Simulation summary

| Formula | System | Functional | Remark | Mean length of the stretching bonds [Å] |
|---|---|---|---|---|
| amorphous Si3N4 with 4.3 NH2 and 4.3 NH per nm² | band of the antisymmetric N-C stretch of CH3 bonded to N (mixed with the rock of CH3 bonded to N; the lower in wavenumber of 2 such; one mode per cell) at the reacting site after the step N-H* + Hf(NMe2)4 → N-Hf(NMe2)3* + HNMe2, 1.2 nm² cell | rev-vdW-DF2 | one small patch, and a learned potential made the glass; the product may have lower forms | 1.484 |
| α-cristobalite SiO2(101) with 4.9 single silanols per nm² | band of the Si-O stretch of OH bonded to Si (2 modes per cell) at the reacting site before the step Hf-O-H* + SiH(NMe2)3 → Hf-O-SiH(NMe2)2* + HNMe2 (earlier: HfCl4 binds at O-H and loses Cl as HCl, then H2O replaces the grafted group's Cl with OH, releasing HCl (three times)), 1.6 nm² cell | GGA-PBEsol | - | 1.623 |
| amorphous InGaZnO4 with 6.9 OH per nm² | band of the Si-H stretch of SiH3 bonded to O (the highest in wavenumber of 3 such; one mode per cell) at the reacting site before the step O-H* + O-SiH3* → (O)2SiH2* + H2 (earlier: SiH3(NiPr2) binds at O-H and loses NiPr2 as HNiPr2), 1.2 nm² cell | GGA-PBEsol | one small patch, and a learned potential made the glass | 1.496 |